ThPd6LaS8 (space group No. 200) by r2SCAN => density ρ 6.82 g/cm^3, E_hull (compound itself excluded from the hull) -15 meV atom⁻¹, E_coh per atom 4.76 eV atom⁻¹, total DOS at the Fermi energy 0.23 per eV per atom
GaMn2B2 (space group No. 166) by BEEF-vdW => density ρ 6.47 g/cm^3, E_hull (compound itself excluded from the hull) 117 meV atom⁻¹, total DOS at the Fermi energy 0.32 per eV per atom
TaPd12Tl3 (space group P4/mmm) by r2SCAN => density ρ 13.24 g/cm^3, E_hull (compound itself excluded from the hull) 4 meV atom⁻¹, E_coh per atom 4.29 eV atom⁻¹, total DOS at the Fermi energy 0.32 per eV per atom
PbK4I6 (space group No. 167) by r²SCAN+rVV10 => density ρ 4.01 g/cm^3, E_hull (compound itself excluded from the hull) 17 meV atom⁻¹, E_coh per atom 2.83 eV atom⁻¹
Cu2IrLa4Si3HCl (space group No. 156) by PBEsol => density ρ 6.76 g/cm^3, E_hull (compound itself excluded from the hull) 11 meV atom⁻¹, total DOS at the Fermi energy 0.58 per eV per atom
LiBa4BiTe3 (space group Pnma) by r²SCAN+rVV10 => density ρ 5.29 g/cm^3, E_hull (compound itself excluded from the hull) 31 meV atom⁻¹, E_coh per atom 4.00 eV atom⁻¹
MgSc4Al6O16 (space group C2/m) by r2SCAN => density ρ 3.42 g/cm^3, E_hull (compound itself excluded from the hull) 40 meV atom⁻¹, E_coh per atom 6.60 eV atom⁻¹
TcIn22Sc8MgS48 (space group No. 146) by r2SCAN => density ρ 4.32 g/cm^3, E_hull (compound itself excluded from the hull) 57 meV atom⁻¹, E_coh per atom 4.03 eV atom⁻¹
BaTeSe3 (space group No. 62) by r²SCAN+rVV10 => density ρ 5.57 g/cm^3, E_hull (compound itself excluded from the hull) 94 meV atom⁻¹, E_coh per atom 3.51 eV atom⁻¹, total DOS at the Fermi energy 0.06 per eV per atom
GaZnPS (space group No. 31) by r2SCAN => density ρ 4.12 g/cm^3, E_hull (compound itself excluded from the hull) 27 meV atom⁻¹, E_coh per atom 3.39 eV atom⁻¹
Nb7NiS16 (space group No. 10) by r²SCAN+rVV10 => density ρ 4.42 g/cm^3, E_hull (compound itself excluded from the hull) 36 meV atom⁻¹, E_coh per atom 5.34 eV atom⁻¹
Ba2As (space group R-3m) by r²SCAN+rVV10 => density ρ 3.84 g/cm^3, E_hull (compound itself excluded from the hull) 60 meV atom⁻¹, E_coh per atom 3.59 eV atom⁻¹, total DOS at the Fermi energy 0.26 per eV per atom
ordered Hf0.5Ti0.5Pd3 (space group No. 194) by r2SCAN => density ρ 11.74 g/cm^3, E_hull (compound itself excluded from the hull) 12 meV atom⁻¹, E_coh per atom 5.21 eV atom⁻¹, total DOS at the Fermi energy 0.21 per eV per atom
CoO(OH) (space group P63mc), no spin by r²SCAN+rVV10 => density ρ 5.02 g/cm^3, E_coh per atom 4.54 eV atom⁻¹ [lab value: CoO(OH) (R-3m): density 4.6 g/cm³]
B6As (space group No. 166) by r²SCAN+rVV10 => density ρ 3.61 g/cm^3, E_hull (compound itself excluded from the hull) -177 meV atom⁻¹, E_coh per atom 6.02 eV atom⁻¹ [lab value: density 3.583 g/cm³ (boron carbide type, rhombohedral, 300 K, X-ray)]
Ni3Sb (space group No. 115) by r2SCAN => density ρ 8.53 g/cm^3, E_hull (compound itself excluded from the hull) 121 meV atom⁻¹, E_coh per atom 4.13 eV atom⁻¹, total DOS at the Fermi energy 0.70 per eV per atom